Simulation summary

GGA-PBE run on PbLa2TiO6 (space group R-3) finished: c13 = 37.35 GPa, c33 = 137.8 GPa, c44 = 32.19 GPa, VRH Poisson's ratio = 0.306, polycrystalline longitudinal sound velocity = 4.672 km/s, isotropic aggregate VS = 2.470 km/s
r²SCAN run on MgZn5STe5 (space group P3m1) finished: c13 = 28.36 GPa, c33 = 100.9 GPa, c44 = 17.36 GPa, VRH Poisson's ratio = 0.309, polycrystalline longitudinal sound velocity = 3.923 km/s, isotropic aggregate VS = 2.061 km/s
GGA-PBE run on tetragonal Sn2Mo (space group I4/mmm, #139) finished: c13 = 69.54 GPa, c33 = 188.0 GPa, c44 = 95.28 GPa, VRH Poisson's ratio = 0.211, polycrystalline longitudinal sound velocity = 4.977 km/s, isotropic aggregate VS = 3.013 km/s
GGA-PBE run on trigonal Mg2PbSSe2 (space group P-3m1, #164) finished: c13 = 38.96 GPa, c33 = 108.2 GPa, c44 = 38.23 GPa
GGA-PBE run on tetragonal Co2TaTi (space group P4/mmm, #123) finished: c13 = 154.6 GPa, c33 = 308.4 GPa, c44 = 76.88 GPa, isotropically averaged Drude plasma energy = 4.507 eV, unscreened plasma energy in the basal plane = 4.979 eV, free-carrier plasma energy in the c direction = 3.371 eV
GGA-PBEsol run on tetragonal TiLiO2 (space group P4/mmm, #123) finished: c13 = 81.14 GPa, c33 = 608.9 GPa, c44 = 139.5 GPa, VRH Poisson's ratio = 0.237, polycrystalline longitudinal sound velocity = 9.562 km/s, isotropic aggregate VS = 5.613 km/s
GGA-PBE run on hexagonal Bi2Hg (space group P6/mmm, #191) finished: c13 = 20.00 GPa, c33 = 91.99 GPa, c44 = 8.32 GPa, isotropically averaged Drude plasma energy = 7.243 eV, unscreened plasma energy in the basal plane = 6.774 eV, free-carrier plasma energy in the c direction = 8.101 eV
DFT-LDA run on hexagonal Rb3Cl2I (space group P-6m2, #187) finished: c13 = 13.75 GPa, c33 = 37.08 GPa, c44 = 12.16 GPa
GGA-PBEsol run on tetragonal CuO (space group P42/mmc, #131) finished: c13 = 143.7 GPa, c33 = 372.0 GPa, c44 = 9.41 GPa
WC run on tetragonal InTi (space group P4/mmm, #123) finished: c13 = 81.92 GPa, c33 = 153.5 GPa, c44 = 86.65 GPa, VRH Poisson's ratio = 0.268, polycrystalline longitudinal sound velocity = 5.079 km/s, isotropic aggregate VS = 2.861 km/s
GGA-PBE run on InGaAl2O6 (space group R3) finished: c13 = 100.9 GPa, c33 = 316.5 GPa, c44 = 75.22 GPa, VRH Poisson's ratio = 0.293, polycrystalline longitudinal sound velocity = 7.565 km/s, isotropic aggregate VS = 4.096 km/s
GGA-PBE run on trigonal Al2InP2As (space group P3m1, #156) finished: c13 = 35.92 GPa, c33 = 139.2 GPa, c44 = 32.62 GPa, VRH Poisson's ratio = 0.268, calculated Vickers hardness (empirical relation) = 5.695 GPa, polycrystalline longitudinal sound velocity = 5.744 km/s
optB88-vdW run on rhombohedral SrPbF4 (space group R-3m, #166) finished: c13 = 62.91 GPa, c33 = 116.2 GPa, c44 = 24.91 GPa, VRH Poisson's ratio = 0.355, polycrystalline longitudinal sound velocity = 4.287 km/s, isotropic aggregate VS = 2.030 km/s
r²SCAN+rVV10 run on InGa3Se3S (space group P3m1) finished: c13 = 11.17 GPa, c33 = 33.22 GPa, c44 = 10.02 GPa
GGA-PBE run on trigonal Zn2MgSeTe2 (space group P3m1, #156) finished: c13 = 25.76 GPa, c33 = 81.12 GPa, c44 = 16.16 GPa, VRH Poisson's ratio = 0.307, polycrystalline longitudinal sound velocity = 3.795 km/s, isotropic aggregate VS = 2.003 km/s
GGA-PBEsol run on trigonal TaSiC2 (space group P3m1, #156) finished: c13 = 118.1 GPa, c33 = 393.2 GPa, c44 = 68.41 GPa, isotropically averaged Drude plasma energy = 3.858 eV, unscreened plasma energy in the basal plane = 3.753 eV, free-carrier plasma energy in the c direction = 4.060 eV
PBE+D4 run on trigonal Al2AsSb (space group P3m1, #156) finished: c13 = 28.90 GPa, c33 = 131.1 GPa, c44 = 26.98 GPa, VRH Poisson's ratio = 0.266, calculated Vickers hardness (empirical relation) = 5.085 GPa, polycrystalline longitudinal sound velocity = 5.136 km/s
GFN1-xTB (tight binding) run on trigonal AlGa5As5Sb (space group P3m1, #156) finished: c13 = 30.37 GPa, c33 = 120.5 GPa, c44 = 21.35 GPa
r²SCAN run on rhombohedral AlSc2YN4 (space group R-3m, #166) finished: c13 = 93.29 GPa, c33 = 450.9 GPa, c44 = 136.8 GPa, VRH Poisson's ratio = 0.235, polycrystalline longitudinal sound velocity = 8.988 km/s, isotropic aggregate VS = 5.289 km/s
GGA-PBEsol run on rhombohedral Zr3Si3N8 (space group R-3m, #166) finished: c13 = 148.0 GPa, c33 = 450.4 GPa, c44 = 72.15 GPa, VRH Poisson's ratio = 0.340, polycrystalline longitudinal sound velocity = 8.150 km/s, isotropic aggregate VS = 4.013 km/s
PBE+D3(BJ) run on rhombohedral TiPbI6 (space group R3, #146) finished: c13 = 6.39 GPa, c33 = 22.80 GPa, c44 = 8.11 GPa, VRH Poisson's ratio = 0.255
GGA-PBE run on rhombohedral AlLa2ScO6 (space group R3, #146) finished: c13 = 60.62 GPa, c33 = 193.0 GPa, c44 = 31.96 GPa, VRH Poisson's ratio = 0.326, polycrystalline longitudinal sound velocity = 5.863 km/s, isotropic aggregate VS = 2.980 km/s
GFN1-xTB (tight binding) run on ZrSi5N8 (space group R-3m) finished: c13 = 139.2 GPa, c33 = 440.9 GPa, c44 = 139.1 GPa, VRH Poisson's ratio = 0.232, polycrystalline longitudinal sound velocity = 9.944 km/s, isotropic aggregate VS = 5.876 km/s
optB88-vdW run on tetragonal TiTaC2 (space group P4/mmm, #123) finished: c13 = 125.4 GPa, c33 = 628.3 GPa, c44 = 191.0 GPa, VRH Poisson's ratio = 0.205, polycrystalline longitudinal sound velocity = 7.676 km/s, isotropic aggregate VS = 4.673 km/s